{"compound": "La2YO3", "space_group": "P-3m1", "method": "r²SCAN", "mean Bader basin volume V_Bader of La [Å3]": 21.7, "mean Bader basin volume V_Bader of Y [Å3]": 13.3, "mean Bader basin volume V_Bader of O [Å3]": 13.0}
{"compound": "Sb2 V1", "space_group": "Fddd", "method": "r²SCAN", "mean Bader basin volume V_Bader of V [Å3]": 12.1, "mean Bader basin volume V_Bader of Sb [Å3]": 25.2}
{"compound": "Ag1 Br8 Mn2 Tl1", "space_group": "P-3", "method": "r2SCAN+U+rVV10", "mean Bader basin volume V_Bader of Tl [Å3]": 34.1, "mean Bader basin volume V_Bader of Ag [Å3]": 16.6, "mean Bader basin volume V_Bader of Mn [Å3]": 14.3, "mean Bader basin volume V_Bader of Br [Å3]": 34.3}
{"compound": "Ti3V3Pd2", "space_group": "R32", "method": "r²SCAN", "mean Bader basin volume V_Bader of Ti [Å3]": 11.3, "mean Bader basin volume V_Bader of V [Å3]": 13.7, "mean Bader basin volume V_Bader of Pd [Å3]": 22.7}